Simulation summary

Compound & Symmetry & System & Theory & Remark & Result \\
\hline
CaCu$_{6}$Ga$_{2}$ & No. 123 & - & LAK & - & average DOS within approximately ±0.2 eV of the Fermi level 0.336 states/eV per atom \\
Y4PtGa3 & Imm2 & at 0.5 GPa & DFT-r2SCAN & - & average DOS within approximately ±0.2 eV of the Fermi level 0.613 states/eV per atom \\
VAg$_{2}$ & No. 71 & - & DFT-HSE06 & not the ground state; doubtful & average DOS within approximately ±0.2 eV of the Fermi level 0.387 states/eV per atom; mean carrier speed at the Fermi energy 4.353 10⁵ m/s \\
ScRhSnAl$_{4}$ & No. 123 & +0.5% (100) biaxial strain & r²SCAN+SOC & - & average DOS within approximately ±0.2 eV of the Fermi level 0.300 states/eV per atom \\
CoAg$_{3}$Sn$_{4}$ & No. 164 & - & r²SCAN+rVV10 & - & average DOS within approximately ±0.2 eV of the Fermi level 0.390 states/eV per atom \\
ordered GaAs$_{0.5}$Sb$_{0.5}$ & No. 160 & - & DFT-r2SCAN & - & average DOS within approximately ±0.2 eV of the Fermi level 0.022 states/eV per atom \\
Hf3SiO & Cmcm & at 3 GPa & DFT-PBEsol & - & average DOS within approximately ±0.2 eV of the Fermi level 0.306 states/eV per atom \\
V$_{2}$Sn & No. 139 & - & TPSS & - & average DOS within approximately ±0.2 eV of the Fermi level 0.691 states/eV per atom; mean carrier speed at the Fermi energy 3.194 10⁵ m/s \\
Sc$_{5}$Ag$_{4}$Zn & No. 123 & -4.5% [110] uniaxial strain & MS-PBEl & - & average DOS within approximately ±0.2 eV of the Fermi level 0.703 states/eV per atom \\
CaZn$_{2}$Sn$_{2}$ & No. 139 & - & DFT-r2SCAN & - & average DOS within approximately ±0.2 eV of the Fermi level 0.247 states/eV per atom \\
Ir3Si2 & P-3m1 & -1% biaxial strain in the (0001) plane & DFT-r2SCAN & - & average DOS within approximately ±0.2 eV of the Fermi level 0.194 states/eV per atom; strain energy per atom 3.117 meV atom⁻¹; mean in-plane stress (negative in compression) -3.562 GPa \\
AgInSb & No. 107 & - & rev-vdW-DF2 & - & average DOS within approximately ±0.2 eV of the Fermi level 0.465 states/eV per atom; mean carrier speed at the Fermi energy 8.181 10⁵ m/s \\
Hf2IrPtCu2Al2 & P-4m2 & - & optB88-vdW & - & average DOS within approximately ±0.2 eV of the Fermi level 0.510 states/eV per atom \\
1T-TiTe2 & P-3m1 & - & DFT (LDA) & - & average DOS within approximately ±0.2 eV of the Fermi level 0.481 states/eV per atom; mean carrier speed at the Fermi energy 4.605 10⁵ m/s \\
FeWS2Se2 & C2/m & - & r²SCAN+rVV10 & - & average DOS within approximately ±0.2 eV of the Fermi level 0.496 states/eV per atom; degree of spin polarisation around E$_{F}$ -0.58 %; max. atomic spin moment m$_{s}$ 3.063 μB \\
Lu$_{4}$CO$_{3}$ & No. 65 & - & DFT-r2SCAN & - & average DOS within approximately ±0.2 eV of the Fermi level 0.251 states/eV per atom \\
Pt & No. 225 & - & DFT-HSE06 & - & average DOS within approximately ±0.2 eV of the Fermi level 1.428 states/eV per atom; mean carrier speed at the Fermi energy 5.078 10⁵ m/s \\
FeRu$_{4}$In$_{5}$ & No. 123 & under 2.5 GPa & AM05 & - & average DOS within approximately ±0.2 eV of the Fermi level 1.105 states/eV per atom; degree of spin polarisation around E$_{F}$ -27.16 %; max. atomic spin moment m$_{s}$ 2.081 μB \\
Mg$_{2}$Co$_{2}$Ga$_{3}$ & No. 12 & - & DFT-PBEsol & - & average DOS within approximately ±0.2 eV of the Fermi level 0.582 states/eV per atom \\
Sr2Pd4ZnSi3 & P-4m2 & - & HSE12s & - & average DOS within approximately ±0.2 eV of the Fermi level 0.421 states/eV per atom \\
TaIr$_{5}$ & No. 12 & - & DFT-HSE06 & - & average DOS within approximately ±0.2 eV of the Fermi level 0.573 states/eV per atom \\
Ir$_{7}$In & No. 225 & - & vdW-DF-cx & doubtful & average DOS within approximately ±0.2 eV of the Fermi level 0.769 states/eV per atom \\
MnAu$_{6}$Li & No. 12 & fixed MnAu$_{6}$Zn cell & WC & - & average DOS within approximately ±0.2 eV of the Fermi level 0.353 states/eV per atom; degree of spin polarisation around E$_{F}$ -24.83 %; max. atomic spin moment m$_{s}$ 3.941 μB \\
TaCoNiAl5 & Pmm2 & - & AM05 & - & average DOS within approximately ±0.2 eV of the Fermi level 0.467 states/eV per atom \\